First-principles data

When a surface Si atom (bonded to 3 O, and to O of the adsorbate; 2.3 Å below the adsorbate-free surface's top heavy atom) beside reacted atomic O (turned into CH3O (with CH3 from the slab, on Si)) on α-cristobalite SiO2(101) surface with 4.9 Si-CH3 groups per nm² (surface coverage 0.61 nm⁻²) is calculated with PBEsol ΔSCF on r2SCAN+rVV10 geometries (remark: its lab check passed, but had no case like this; other products may be lower), the Si 2p3/2 core-level binding energy (CLBE, from the surface's pre-adsorption vacuum level, aligned to one measured peak) is 107.28 eV and the Si 2p3/2 chemical shift referenced to the substrate's own Si 2p3/2 line is 0.06 eV.